First-principles data

1. oxygen vacancy in amorphous Ga–Zn–O (Ga:Zn = 2:1), 168-atom supercell, sample 6: HSE06 (relaxed in HSE06) (remark: a learned potential made the glass; not checked against measurements; the RPA puts such levels lower in energy; corrected for the glass's own relaxation) transition level below conduction band (+2/0, between each charge's most stable site) 0.69 eV
2. a-Al2O3 with a surface OH coverage of 7.2 per nm², reaction OH* + AcOH → OAc* + H2O (AcOH = acetic acid), supercell area of 1.11 nm²: ωB97M-V//r2SCAN+rVV10 (remark: r2SCAN+rVV10 missed its lab check on barriers; includes a surface proton's move; one patch of a glass that a learned potential made; the slab has a lower form) activation barrier (from the adsorbed state) 0.56 eV
3. Zr-Pt compound Zr5Pt3 in P63/mcm, geometry optimized at the r²SCAN level: LAK product ρλ of resistivity and mean free path (constant mean free path, along a) 34.0 ×10⁻¹⁶ Ω m², product ρλ of resistivity and mean free path (constant mean free path, along c) 11.7 ×10⁻¹⁶ Ω m², product ρλ of resistivity and mean free path (constant mean free path, from the conductivity's mean over directions) 20.8 ×10⁻¹⁶ Ω m²
4. sp²-hybridized amorphous BN, reaction B-N + H2 → B-H + H-N of one molecule with one B-N bond, scission of a representative 1.46 Å bond, with 3 N around the attacked boron and 3 B around the leaving nitrogen, whose other bonds lie 119° and 129° from it: r2SCAN on r2SCAN+rVV10 geometries (remark: not checked against measurements; the glass is a bond-switching model) energy of the molecule beside the bond before it reacts (relative to the free gas and the empty glass) -0.05 eV
5. gaseous ZrCl3(thf), name: trichloro(tetrahydrofuran)zirconium: ωB97M-V//ωB97X-D3(BJ) (remark: not checked against measurements; a ground state's spin is unsure; spin-contaminated) adiabatic electron affinity 0.70 eV
6. monoclinic HfO2 in P21/c, Si-H pair (Si_Hf–H_i), charge state +1: r²SCAN (remark: such values missed their lab check, which had only other elements; the frozen core may make Hf's shifts 10 to 20% too large) initial-state Hf 4f binding-energy shift from the perfect crystal (one atom 3.3 Å from the defect's centre) 0.34 eV, initial-state Hf 4f binding-energy shift from the perfect crystal (one atom 3.4 Å from the defect's centre, the lower in value of 2 sorts there) 0.05 eV, initial-state Hf 4f binding-energy shift from the perfect crystal (one atom 3.4 Å from the defect's centre, the higher in value of 2 sorts there) 0.63 eV, initial-state Hf 4f binding-energy shift from the perfect crystal (one atom 3.5 Å from the defect's centre) 0.08 eV, initial-state Hf 4f binding-energy shift from the perfect crystal (one atom 3.7 Å from the defect's centre) 0.13 eV, initial-state Hf 4f binding-energy shift from the perfect crystal (one atom 4.0 Å from the defect's centre) 0.26 eV
7. BF3/Si(100)-(2×1)-H (one H bonded to each dimer atom), intact molecule, surface coverage 0.85 nm^-2: ωB97M-V//r2SCAN+rVV10 (remark: not checked against measurements) adsorption energy (negative if bound) -0.23 eV
8. an isolated pair of neutral Ba and Pb atoms, lowest electronic state found, positive if the Pb end is positive: scalar-relativistic r2SCAN dipole moment (2.6 Å apart) -6.32 D, dipole moment (2.8 Å apart) -7.45 D
9. Al–O bond cleavage in Al(OH)F(H2O)-OAl(OH)2(H2O) (a cluster model of Al2O3) by HF in aqueous solution, 3 extra explicit H2O, [etchant] = 1 M, incoming ligand coordinates to the metal first: ωB97M-V/SMD//B3LYP-D4 (remark: this method missed its lab check; includes the metal's uptake of water; the metal may hold too few waters; forms with a further bridge, which can be much lower, were left out) electronic energy of the reactant complex relative to the separated reactants -123.1 kJ/mol, electronic energy of the first transition state relative to the separated reactants (Al-F forms and H transfer) -47.4 kJ/mol, electronic energy of the intermediate relative to the separated reactants (with the bond whole and a new group other than water on the metal) -150.1 kJ/mol, electronic energy of the second transition state relative to the separated reactants (Al-O breaks) -103.3 kJ/mol, electronic energy of the product complex relative to the separated reactants -132.5 kJ/mol
10. Br/RuAl(110) with 16.0 Br atoms nm⁻² adsorbed on the originally clean surface, cell area 1.00 nm²: RPBE//r2SCAN+rVV10 (remark: a rebuilt layer, which a real surface needn't reach; r2SCAN+rVV10 missed its lab check on level shifts; r2SCAN+rVV10's magnetism here may be an artefact) work function 6.57 eV, change in work function from the unmodified surface 1.98 eV
11. Re in P63/mmc, vacancy-mediated Co diffusion, substituting for Re, as a complex with a vacant Re site: r²SCAN Bader charge of Co (in the lowest state) -0.12 e, magnetic moment of Co (in the lowest state) 0.0 μB, relaxation volume (in the lowest state) -9.0 Å³, shortest Co-Re distance (in the lowest state) 2.67 Å
12. free-standing (101) slab of polar orthorhombic (Pca21) ZrO2 with 8 cation layers, polar axis ∥ c, double-sided H2O adsorption at 4 per 37 Å² per face: one-shot HSE06 on r2SCAN+rVV10 orbitals and geometries (remark: not checked against measurements; it may have no barrier to the lower form; some molecules are loosely bound and turn easily; sensitive to the arrangement of H; only metastable; the k-mesh can miss a band edge) electron affinity (from the bulk band edge, polarization's positive face) -0.24 eV, electron affinity (from the bulk band edge, polarization's negative face) 2.67 eV